Simulation summary

1. NaLiHgSiSe4 [I-4, tetragonal]: HISS volume 25.8 Å3/atom
2. Na4Br3Cl [Amm2]: r²SCAN harmonic mean of the directional hole effective masses 2.182 mₑ, Γ-point frequency of the computational cell's topmost phonon branch 201.5 cm^-1
3. alpha-SnSe [Pnma, orthorhombic]: r2SCAN+rVV10 (remark: without LO-TO splitting) maximum zone-center phonon frequency (no LO-TO splitting) 194 cm^-1
4. ordered Mg0.25Zn0.75WO4 [P2, monoclinic]: GGA-PBEsol static k value 17.7
5. La4NiGa3 [Pmm2]: AM05 (remark: doubtful: it includes the strain energy of another functional's geometry) enthalpy of formation -0.48 eV atom⁻¹
6. ordered CuGa0.5Al0.5O2 [Pmma, orthorhombic]: GGA-PBEsol G_Hill 71.72 GPa, aggregate Young's modulus Y (VRH) 189.2 GPa, Hill-averaged Poisson ratio 0.319, longitudinal sound velocity vl (polycrystalline) 6.857 km s⁻¹, isotropic aggregate VS 3.535 km s⁻¹
7. Au2InSn [Pm, monoclinic]: MACE-MPA-0 (machine-learned potential) G_Hill 9.88 GPa, aggregate Young's modulus Y (VRH) 28.15 GPa, Hill-averaged Poisson ratio 0.424, longitudinal sound velocity vl (polycrystalline) 2.531 km s⁻¹, isotropic aggregate VS 0.919 km s⁻¹, θD from the mean sound velocity 110.5 K
8. TaV2N3 [P4/mmm, tetragonal], lattice parameters set to TaNb2N3 values: WC DOS within ~0.2 eV of EF 0.994 states/eV per atom, spin polarisation near the Fermi level -4.39 %, maximum local spin moment 0.233 μB
9. Cd2Hg2SeTe3 [P3m1]: LDA min. optical phonon freq. at Γ (imag. as negative) 20.26 cm^-1
10. SrMg2P2O8 [R-3, rhombohedral]: r²SCAN static k value 10.8
11. SrMgInAl2 [Imm2, orthorhombic]: HSE06 theoretical energy gap 0.00 eV
12. Ti2NbRhAl4 [Pmmm]: GGA-PBEsol volume 15.3 Å3/atom
13. K2HgTe [Fm-3m, cubic]: GGA-PBEsol harmonic mean of the directional hole effective masses 0.467 mₑ, G_Hill 11.12 GPa, aggregate Young's modulus Y (VRH) 27.48 GPa, C11 28.12 GPa, C12 11.98 GPa
14. Ag2HgGeS3Te [Cm]: GGA-PBEsol G_Hill 15.81 GPa, aggregate Young's modulus Y (VRH) 42.73 GPa, Hill-averaged Poisson ratio 0.352, longitudinal sound velocity vl (polycrystalline) 3.359 km s⁻¹, isotropic aggregate VS 1.607 km s⁻¹, θD from the mean sound velocity 186.1 K
15. YHfB4 [P6/mmm, hexagonal], 1:1 superlattice: HSE06 C33 413.8 GPa, C44 220.2 GPa, Hill-averaged Poisson ratio 0.120, longitudinal sound velocity vl (polycrystalline) 7.930 km s⁻¹, isotropic aggregate VS 5.212 km s⁻¹, θD from the mean sound velocity 767.7 K
16. CdBeSe2 [Cm], on the lattice of MgBeSe2: LDA theoretical energy gap 1.45 eV
17. RbCdTlCl6 [P312]: rev-vdW-DF2 volume 31.2 Å3/atom
18. MgTiF6 [R-3, rhombohedral]: r²SCAN volume 14.1 Å3/atom
19. Sc2PC [R-3m, rhombohedral]: optB88-vdW enthalpy of formation -0.97 eV atom⁻¹
20. H6O2ICl [R3m], -3% biaxial strain in the (0001) plane: HSE12s theoretical energy gap 5.56 eV
21. h-BN, uniaxially strained by +1% along [11-20], zero transverse strain: rev-vdW-DF2 E_strained − E_unstrained 2.337 meV per atom, uniaxial stress (tension positive) 8.637 GPa
22. CrGaV2O8 [C2/m, monoclinic]: HLE17 net magnetic moment μ 0.25 μB/atom
23. ordered In0.6Ga0.4P0.6Sb0.4 [R3m, rhombohedral], +3% uniaxial deformation along [1-100]: r²SCAN (remark: without LO-TO splitting) maximum zone-center phonon frequency (no LO-TO splitting) 352 cm^-1
24. Ti4Ni4In2BiSb [I-4, tetragonal], (001) in-plane biaxial strain of -1.5%: GW (G0W0@r2SCAN) theoretical energy gap 0.73 eV